First-principles data

Formula	Space group	Case	Method	Remark	Result
ligand dissociation step AlH(Me-amd)(ad) → AlH(ad) + Me-amd(ad) on copper (111)	-	Me-amd: N,N'-dimethylacetamidinate	r²SCAN+rVV10//rev-vdW-DF2	this method puts whole depositions too far uphill	energy of reaction with all species adsorbed separately 1.11 eV
aqueous Ga(OH)₂(H₂O)-AsH₂ + H₂SO₄ reaction (Ga–As cleavage, GaAs cluster model)	-	extra explicit H2O: 3, etchant: 1 mol/L, preassociated, pathway: metal binds incoming ligand first	ωB97M-V/SMD//B3LYP-D4	this method missed its lab check; includes the metal's uptake of water; the metal may hold too few waters	electronic energy of the entrance-channel complex relative to the separated-reactant asymptote -115.4 kJ/mol; electronic energy of the first transition state relative to the separated reactants (H transfer) -44.1 kJ/mol; electronic energy of the first intermediate relative to the separated reactants (with the bond whole and no new group other than water on the metal) -78.8 kJ/mol; electronic energy of the second transition state (formation of the Ga–O bond) with respect to the isolated reactants -71.6 kJ/mol; electronic energy of the second intermediate (bond intact, new non-water ligand on the metal) relative to separated reactants -104.9 kJ/mol; ΔE(TS3, Ga–As cleavage) relative to isolated reactants -95.9 kJ/mol
beta-Ga2O3	C2/m	Zn on Ga's site, charge -1, on the Ga site with 6 O at 1.94 to 2.07 Å	r²SCAN	such values missed their lab check	O 1s binding-energy shift from the defect-free crystal in the initial-state approximation (average of 3 atoms 2.0 Å from the defect center) -0.80 eV; initial-state ΔBE(O 1s) vs. defect-free crystal (single atom at r = 2.1 Å from defect center) -0.69 eV; O 1s binding-energy shift from the defect-free crystal in the initial-state approximation (average of 2 atoms 2.2 Å from the defect center) -0.72 eV
the aqueous cleavage of the Si-H bond of Si(SiH3)3-H (a cluster model of silicon) by water (helped by HF)	-	3 further explicit waters, etchant at 1 mol/L, associative path	DLPNO-CCSD(T)/CBS//B3LYP-D4 plus ωB97M-V/SMD solvation	this method missed its lab check	Gibbs free energy of activation ΔG‡ at 25 °C for the greatest climb from the reactants or any previously reached minimum 159.0 kJ/mol; log10 of the Eyring rate constant per bond (s⁻¹) at 25 °C and 1 M etchant -15.1